First-principles data

Crystal	Space group	System	Theory	Remark	Smallest-magnitude principal value of the ⁷³Ge hyperfine tensor [MHz]	⁷³Ge principal hyperfine coupling constant of intermediate magnitude [MHz]	Largest-magnitude principal value of the ⁷³Ge hyperfine tensor [MHz]
wurtzite AlN	P63mc	Ge on Al's site next to Hf on Al's site, charge +1, spin 1/2, about C1 symmetry, nucleus: Ge with 4 N at 1.91 to 1.94 Å, part of the defect and with the most spin	HSE	this charge is never the stable one; the isotropic part lacks core polarization	-110	-110	-137
diamond-cubic Ge	Fd-3m	Y on Ge's site, at the measured lattice, charge 0, spin 1/2, about C3v symmetry, nucleus: Ge with 3 Ge at 2.41 to 2.61 Å and 1 Y at 2.69 Å, 3.51 Å from the atom with the most spin, mean of 3 alike	HSE	this charge is never the stable one; probably depends on the cell's size; sensitive to the k-mesh; the isotropic part lacks core polarization	-18.6	-19.1	-27.9
zinc-blende Si0.5Ge0.5	-	Ni-on-Si substitution, an ordered alloy, charge -1, spin 1/2, about Cs symmetry, nucleus: Ge with 1 Ni at 2.29 Å and 3 Si at 2.35 to 2.43 Å, 2.29 Å from the atom with the most spin	HSE	not the lowest state that a search found; not HSE06's ground state; the isotropic part lacks core polarization	13.6	13.6	24.9